First-principles data

r²SCAN gives CrV3S6 (#2) an intraband plasma frequency of 0.87 eV, a square root of the mean-square Fermi velocity of 1.48 ×10⁵ m/s, a resistivity–mean free path product (ρλ) of 102 ×10⁻¹⁶ Ω m², an ωp,min of 0.68 eV, a Drude plasma energy (maximum over directions) of 1.01 eV and a resistivity–mean free path product along the best axis of 80.4 ×10⁻¹⁶ Ω m².

r²SCAN predicts that YPdIn6 (#123) has an intraband plasma frequency of 4.44 eV, a square root of the mean-square Fermi velocity of 7.71 ×10⁵ m/s, a resistivity–mean free path product (ρλ) of 21.1 ×10⁻¹⁶ Ω m², an ωp,min of 3.93 eV, a Drude plasma energy (maximum over directions) of 4.68 eV and a resistivity–mean free path product along the best axis of 20.3 ×10⁻¹⁶ Ω m².

r²SCAN gives HfZr6Nb (#38) an intraband plasma frequency of 3.01 eV, a square root of the mean-square Fermi velocity of 3.08 ×10⁵ m/s, a resistivity–mean free path product (ρλ) of 18.3 ×10⁻¹⁶ Ω m², an ωp,min of 2.37 eV, a Drude plasma energy (maximum over directions) of 3.28 eV and a resistivity–mean free path product along the best axis of 15.0 ×10⁻¹⁶ Ω m².

r²SCAN gives Sc6Co5Rh (Cmmm) an intraband plasma frequency of 3.23 eV, a square root of the mean-square Fermi velocity of 4.92 ×10⁵ m/s, a resistivity–mean free path product (ρλ) of 24.2 ×10⁻¹⁶ Ω m², an ωp,min of 3.19 eV, a Drude plasma energy (maximum over directions) of 3.26 eV and a resistivity–mean free path product along the best axis of 23.4 ×10⁻¹⁶ Ω m².

r²SCAN predicts that Y5AgGa4 (#123) has an intraband plasma frequency of 2.93 eV, a square root of the mean-square Fermi velocity of 3.75 ×10⁵ m/s, a resistivity–mean free path product (ρλ) of 25.2 ×10⁻¹⁶ Ω m², an ωp,min of 1.89 eV, a Drude plasma energy (maximum over directions) of 3.33 eV and a resistivity–mean free path product along the best axis of 19.5 ×10⁻¹⁶ Ω m².

r²SCAN+rVV10 predicts that La2CoSb4 (#115) has an intraband plasma frequency of 3.63 eV, a square root of the mean-square Fermi velocity of 5.78 ×10⁵ m/s, a resistivity–mean free path product (ρλ) of 24.2 ×10⁻¹⁶ Ω m², an ωp,min of 0.92 eV, a Drude plasma energy (maximum over directions) of 4.40 eV and a resistivity–mean free path product along the best axis of 16.6 ×10⁻¹⁶ Ω m².

r²SCAN+U predicts that Cu3GeBr2F6 (C2/m) has an intraband plasma frequency of 0.82 eV, a square root of the mean-square Fermi velocity of 1.46 ×10⁵ m/s, a resistivity–mean free path product (ρλ) of 113 ×10⁻¹⁶ Ω m², an ωp,min of 0.53 eV, a Drude plasma energy (maximum over directions) of 1.02 eV and a resistivity–mean free path product along the best axis of 78.3 ×10⁻¹⁶ Ω m².

r²SCAN predicts that Ta5CrMn4 (#123) has an intraband plasma frequency of 4.28 eV, a square root of the mean-square Fermi velocity of 5.59 ×10⁵ m/s, a resistivity–mean free path product (ρλ) of 15.9 ×10⁻¹⁶ Ω m², an ωp,min of 3.81 eV, a Drude plasma energy (maximum over directions) of 4.49 eV and a resistivity–mean free path product along the best axis of 14.3 ×10⁻¹⁶ Ω m².

r²SCAN predicts that EuRhIn (#62) has an intraband plasma frequency of 3.32 eV, a square root of the mean-square Fermi velocity of 3.48 ×10⁵ m/s, a resistivity–mean free path product (ρλ) of 18.0 ×10⁻¹⁶ Ω m², an ωp,min of 3.00 eV, a Drude plasma energy (maximum over directions) of 3.74 eV and a resistivity–mean free path product along the best axis of 13.8 ×10⁻¹⁶ Ω m².

r²SCAN predicts that Fe2NiRh (#139) has an intraband plasma frequency of 6.17 eV, a square root of the mean-square Fermi velocity of 4.76 ×10⁵ m/s, a resistivity–mean free path product (ρλ) of 8.21 ×10⁻¹⁶ Ω m², an ωp,min of 6.04 eV, a Drude plasma energy (maximum over directions) of 6.43 eV and a resistivity–mean free path product along the best axis of 8.18 ×10⁻¹⁶ Ω m².

r²SCAN gives Ca3Mg3In2Ga (P-62m) an intraband plasma frequency of 4.06 eV, a square root of the mean-square Fermi velocity of 5.35 ×10⁵ m/s, a resistivity–mean free path product (ρλ) of 17.0 ×10⁻¹⁶ Ω m², an ωp,min of 3.31 eV, a Drude plasma energy (maximum over directions) of 5.25 eV and a resistivity–mean free path product along the best axis of 11.5 ×10⁻¹⁶ Ω m².

r²SCAN predicts that HfCuAl (Amm2) has an intraband plasma frequency of 2.93 eV, a square root of the mean-square Fermi velocity of 3.08 ×10⁵ m/s, a resistivity–mean free path product (ρλ) of 19.2 ×10⁻¹⁶ Ω m², an ωp,min of 2.89 eV, a Drude plasma energy (maximum over directions) of 3.00 eV and a resistivity–mean free path product along the best axis of 18.4 ×10⁻¹⁶ Ω m².

r²SCAN gives holmium dodecaboride (HoB12) (#225) an intraband plasma frequency of 5.38 eV, a square root of the mean-square Fermi velocity of 10.9 ×10⁵ m/s and a resistivity–mean free path product (ρλ) of 18.5 ×10⁻¹⁶ Ω m².

r²SCAN gives ScRu5Ga4 (#123) an intraband plasma frequency of 5.84 eV, a square root of the mean-square Fermi velocity of 4.48 ×10⁵ m/s, a resistivity–mean free path product (ρλ) of 7.80 ×10⁻¹⁶ Ω m², an ωp,min of 4.74 eV, a Drude plasma energy (maximum over directions) of 6.32 eV and a resistivity–mean free path product along the best axis of 6.63 ×10⁻¹⁶ Ω m².

r²SCAN+rVV10 gives CaIn2Bi2 (#139) an intraband plasma frequency of 5.50 eV, a square root of the mean-square Fermi velocity of 9.51 ×10⁵ m/s, a resistivity–mean free path product (ρλ) of 16.0 ×10⁻¹⁶ Ω m², an ωp,min of 4.93 eV, a Drude plasma energy (maximum over directions) of 5.77 eV and a resistivity–mean free path product along the best axis of 14.2 ×10⁻¹⁶ Ω m².

r²SCAN predicts that La2RuPd3As4 (#115) has an intraband plasma frequency of 2.72 eV, a square root of the mean-square Fermi velocity of 4.37 ×10⁵ m/s, a resistivity–mean free path product (ρλ) of 32.0 ×10⁻¹⁶ Ω m², an ωp,min of 2.32 eV, a Drude plasma energy (maximum over directions) of 2.90 eV and a resistivity–mean free path product along the best axis of 27.8 ×10⁻¹⁶ Ω m².

r²SCAN predicts that Ta4NbW3 (#47) has an intraband plasma frequency of 7.02 eV, a square root of the mean-square Fermi velocity of 6.01 ×10⁵ m/s, a resistivity–mean free path product (ρλ) of 6.58 ×10⁻¹⁶ Ω m², an ωp,min of 6.21 eV, a Drude plasma energy (maximum over directions) of 7.89 eV and a resistivity–mean free path product along the best axis of 5.14 ×10⁻¹⁶ Ω m².

r²SCAN+rVV10 predicts that Ag3InCl7 (#8) has an intraband plasma frequency of 1.55 eV, a square root of the mean-square Fermi velocity of 2.43 ×10⁵ m/s, a resistivity–mean free path product (ρλ) of 57.2 ×10⁻¹⁶ Ω m², an ωp,min of 0.38 eV, a Drude plasma energy (maximum over directions) of 2.51 eV and a resistivity–mean free path product along the best axis of 23.9 ×10⁻¹⁶ Ω m².

r²SCAN predicts that Pd15InBi4 (P4/mmm) has an intraband plasma frequency of 3.13 eV, a square root of the mean-square Fermi velocity of 3.19 ×10⁵ m/s, a resistivity–mean free path product (ρλ) of 18.6 ×10⁻¹⁶ Ω m², an ωp,min of 2.30 eV, a Drude plasma energy (maximum over directions) of 3.47 eV and a resistivity–mean free path product along the best axis of 15.1 ×10⁻¹⁶ Ω m².

r²SCAN predicts that Ni14RhPt (#38) has an intraband plasma frequency of 5.23 eV, a square root of the mean-square Fermi velocity of 3.31 ×10⁵ m/s, a resistivity–mean free path product (ρλ) of 7.84 ×10⁻¹⁶ Ω m², an ωp,min of 4.54 eV, a Drude plasma energy (maximum over directions) of 5.82 eV and a resistivity–mean free path product along the best axis of 6.27 ×10⁻¹⁶ Ω m².

r²SCAN gives SrIr3Sn2 (P6/mmm) an intraband plasma frequency of 4.90 eV, a square root of the mean-square Fermi velocity of 6.58 ×10⁵ m/s, a resistivity–mean free path product (ρλ) of 15.4 ×10⁻¹⁶ Ω m², an ωp,min of 2.65 eV, a Drude plasma energy (maximum over directions) of 7.61 eV and a resistivity–mean free path product along the best axis of 7.16 ×10⁻¹⁶ Ω m².

r²SCAN predicts that Y6Ag16Al7 (#225) has an intraband plasma frequency of 2.00 eV, a square root of the mean-square Fermi velocity of 2.77 ×10⁵ m/s and a resistivity–mean free path product (ρλ) of 37.9 ×10⁻¹⁶ Ω m².

r²SCAN gives VPd8Al2 (#12) an intraband plasma frequency of 2.95 eV, a square root of the mean-square Fermi velocity of 3.38 ×10⁵ m/s, a resistivity–mean free path product (ρλ) of 21.4 ×10⁻¹⁶ Ω m², an ωp,min of 2.64 eV, a Drude plasma energy (maximum over directions) of 3.12 eV and a resistivity–mean free path product along the best axis of 18.6 ×10⁻¹⁶ Ω m².

r²SCAN+rVV10 gives Ba2PdPtBi4 (Amm2) an intraband plasma frequency of 3.45 eV, a square root of the mean-square Fermi velocity of 6.47 ×10⁵ m/s, a resistivity–mean free path product (ρλ) of 28.6 ×10⁻¹⁶ Ω m², an ωp,min of 2.17 eV, a Drude plasma energy (maximum over directions) of 4.20 eV and a resistivity–mean free path product along the best axis of 19.6 ×10⁻¹⁶ Ω m².

r²SCAN gives HfTaNb4 (#12) an intraband plasma frequency of 6.11 eV, a square root of the mean-square Fermi velocity of 4.09 ×10⁵ m/s, a resistivity–mean free path product (ρλ) of 5.79 ×10⁻¹⁶ Ω m², an ωp,min of 5.01 eV, a Drude plasma energy (maximum over directions) of 6.94 eV and a resistivity–mean free path product along the best axis of 4.46 ×10⁻¹⁶ Ω m².

r²SCAN predicts that CrFe2Ni (#35) has an intraband plasma frequency of 4.72 eV, a square root of the mean-square Fermi velocity of 3.63 ×10⁵ m/s, a resistivity–mean free path product (ρλ) of 9.24 ×10⁻¹⁶ Ω m², an ωp,min of 3.71 eV, a Drude plasma energy (maximum over directions) of 5.30 eV and a resistivity–mean free path product along the best axis of 7.63 ×10⁻¹⁶ Ω m².

r²SCAN gives Ag5Al4 (#2) an intraband plasma frequency of 5.92 eV, a square root of the mean-square Fermi velocity of 10.7 ×10⁵ m/s, a resistivity–mean free path product (ρλ) of 16.2 ×10⁻¹⁶ Ω m², an ωp,min of 5.64 eV, a Drude plasma energy (maximum over directions) of 6.30 eV and a resistivity–mean free path product along the best axis of 15.2 ×10⁻¹⁶ Ω m².

r²SCAN gives HfZr3Bi2 (Cmmm) an intraband plasma frequency of 3.10 eV, a square root of the mean-square Fermi velocity of 3.56 ×10⁵ m/s, a resistivity–mean free path product (ρλ) of 19.4 ×10⁻¹⁶ Ω m², an ωp,min of 2.55 eV, a Drude plasma energy (maximum over directions) of 3.36 eV and a resistivity–mean free path product along the best axis of 16.8 ×10⁻¹⁶ Ω m².

r²SCAN predicts that BaAgAu2Ga2 (#164) has an intraband plasma frequency of 4.98 eV, a square root of the mean-square Fermi velocity of 7.29 ×10⁵ m/s, a resistivity–mean free path product (ρλ) of 16.6 ×10⁻¹⁶ Ω m², an ωp,min of 1.14 eV, a Drude plasma energy (maximum over directions) of 6.05 eV and a resistivity–mean free path product along the best axis of 11.4 ×10⁻¹⁶ Ω m².

r²SCAN predicts that Mg2Hf2Rh3 (#166) has an intraband plasma frequency of 4.10 eV, a square root of the mean-square Fermi velocity of 4.71 ×10⁵ m/s, a resistivity–mean free path product (ρλ) of 14.7 ×10⁻¹⁶ Ω m², an ωp,min of 3.10 eV, a Drude plasma energy (maximum over directions) of 4.52 eV and a resistivity–mean free path product along the best axis of 12.5 ×10⁻¹⁶ Ω m².

r²SCAN predicts that SrNb7O9 (#123) has an intraband plasma frequency of 2.95 eV, a square root of the mean-square Fermi velocity of 4.30 ×10⁵ m/s, a resistivity–mean free path product (ρλ) of 26.3 ×10⁻¹⁶ Ω m², an ωp,min of 1.65 eV, a Drude plasma energy (maximum over directions) of 3.41 eV and a resistivity–mean free path product along the best axis of 20.0 ×10⁻¹⁶ Ω m².

r²SCAN predicts that Zr4RhAg (Cmmm) has an intraband plasma frequency of 3.39 eV, a square root of the mean-square Fermi velocity of 4.21 ×10⁵ m/s, a resistivity–mean free path product (ρλ) of 20.0 ×10⁻¹⁶ Ω m², an ωp,min of 3.26 eV, a Drude plasma energy (maximum over directions) of 3.48 eV and a resistivity–mean free path product along the best axis of 18.6 ×10⁻¹⁶ Ω m².